Computed values

HSE06 hybrid DFT run on InS3Y in R-3 finished: calculated band-gap energy = 2.8 eV
HSE06 hybrid DFT run on HgAuUTe3 in Cmcm finished: calculated band-gap energy = 0.0 eV
r2SCAN meta-GGA run on La3NO2 in Fddd finished: calculated band-gap energy = 0.0 eV
r²SCAN+U+rVV10 run on FI6Li4Mn in F-43m finished: calculated band-gap energy = 0.0 eV
r²SCAN+rVV10 run on C16H12Cl4CuN2O5 in P-1 finished: calculated band-gap energy = 1.8 eV
HSE06 hybrid DFT run on C30H40Br2O2S2 in P-1 finished: calculated band-gap energy = 4.0 eV
HSE06 hybrid DFT run on BiGaO3 in Pcca finished: calculated band-gap energy = 3.1 eV
HSE06 hybrid DFT run on Ga2Te3 in Imm2 finished: calculated band-gap energy = 0.9 eV; vs observed: Ga2Te3 (sphalerite, F-43m): band gap = 1.35 eV (298 K)